Computed values

## wurtzite AlN (P63mc), C_N–Si_Al pair, charge +1, spin 1/2, about Cs symmetry, nucleus: Al with 4 N at 1.88 to 1.93 Å, 4.81 Å from the atom with the most spin
DD-PBE0 on HSE06 geometries results
e²qQ/h of ²⁷Al: 4.47 MHz
spin-up minus spin-down electron count in the atom's Voronoi cell: 0.005 electrons

## alpha-Al2O3 (R-3c), Os_Al, charge +3, spin 1, about C1 symmetry, nucleus: Al with 6 O at 1.79 to 2.10 Å, 2.92 Å from the atom with the most spin
DFT-HSE06 results
e²qQ/h of ²⁷Al: -4.34 MHz
quadrupolar asymmetry parameter η_Q: 0.43
spin-up minus spin-down electron count in the atom's Voronoi cell: 0.004 electrons
s-projected spin magnetization within the atom's PAW sphere: 0.002 electrons
local p-channel spin population (PAW-sphere projection): 0.002 electrons